{"formula": "monoclinic gallium(III) oxide", "case": "yttrium-on-gallium substitution (Y_Ga), charge 0, on the Ga site with 6 O at 1.94 to 2.07 Å, atom: O with 2 Ga at 1.82 Å and 1 Y at 2.14 Å, 2.1 Å from the defect", "xc": "r2SCAN", "QTAIM atomic charge of O in the ground state [e]": -1.34, "shift in the QTAIM atomic charge of O from its value in the defect-free crystal [e]": -0.04}
{"formula": "amorphous gallium zinc oxide with an atomic Ga:Zn ratio of 5:1", "case": "O atom (bonded to 3 Ga; 2.50 Å from the defect) at an O vacancy holding one H (charge -1; as H on metal; the missing O was bonded to 2 Ga and 1 Zn; nearest metals Ga at 1.2 Å, Ga at 1.8 Å, Zn at 2.5 Å, Ga at 3.3 Å and Ga at 3.3 Å)", "xc": "r2SCAN", "remark": "not checked against measurements; a learned potential made the glass; metals trap two of the electrons, and in HSE06 such forms are almost never as stable as charge +1; without the cell's charged background, about 0.2 eV higher per unit of positive charge; with the core hole its sign may differ", "initial-state O 1s core-level binding energy shift relative to the O average in the defect-free film [eV]": -0.68, "defect-induced initial-state shift in the O 1s binding energy of the same atom [eV]": -0.38}
{"formula": "rupture of the Ge–H bond in GeH(GeH3)2-H (a cluster representing germanium) on reaction with OH⁻ in aqueous medium", "case": "microsolvated by 3 additional H2O, c(etchant) = 1 mol/L, direct path without an adduct", "xc": "DLPNO-CCSD(T)/CBS//B3LYP-D4 plus ωB97M-V/SMD solvation", "remark": "this method missed its lab check; no saddle was found, so a constrained structure stands in for it", "Gibbs energy at 25 °C of transition state 1 (Ge–O formation with Ge–H scission) with respect to the infinitely separated reactants [kJ mol⁻¹]": 135.6}
{"formula": "Zr(OEt)4 adsorbed on α-cristobalite SiO2(101) with 4.9 single silanols per nm²", "case": "coverage 0.61 per nm², intact", "xc": "r2SCAN+rVV10", "remark": "this method missed its lab check; counts from the monomer, though the vapour can be largely dimers", "adsorption energy (negative if bound) [eV]": -1.54}
{"formula": "bixbyite indium(III) oxide", "case": "iron-on-indium substitution (Fe_In), charge +2, spin 3/2, on the In site with 6 O at a mean 2.18 Å, about S6 symmetry, nucleus: In with 6 O at 2.13 to 2.23 Å, 6.35 Å from the atom with the most spin, mean of 6 alike", "xc": "PBEsol on HSE06 geometries", "¹¹⁵In nuclear quadrupole coupling constant [MHz]": -102, "integrated spin magnetization in the atom's Voronoi volume [electrons]": 0.000}
{"formula": "amorphous indium gallium oxide with an atomic In:Ga ratio of 1:1", "case": "O atom (bonded to 3 In and 1 Ga; 3.37 Å from the defect) at interstitial H (charge +1; as a hydroxyl; nearest metals Ga at 2.4 Å, Ga at 2.5 Å, In at 2.5 Å, In at 2.6 Å and Ga at 3.1 Å)", "xc": "r2SCAN", "remark": "not checked against measurements; a learned potential made the glass; without the cell's charged background, about 0.2 eV higher per unit of positive charge; with the core hole its sign may differ", "initial-state O 1s core-level binding energy shift relative to the O average in the defect-free film [eV]": 0.04, "defect-induced initial-state shift in the O 1s binding energy of the same atom [eV]": 0.07}
{"formula": "EtOH adsorbed on Si(100)-(2×1), with one H on each dimer atom", "case": "coverage 0.85 × 10¹⁴ cm⁻², molecular state", "xc": "HSE06-D3//r2SCAN+rVV10", "remark": "not checked against measurements", "adsorption energy (negative if bound) [eV]": -0.33}
{"formula": "the gas-phase dissociative electron attachment e⁻ + CHF2CH2 → C2H3F + F⁻", "case": "parent molecule: 2,2-difluoroethyl radical", "xc": "r2SCAN-D4//ωB97X-D3(BJ)", "remark": "not checked against measurements", "reaction threshold energy from thermochemistry at 0 K [eV]": -0.78}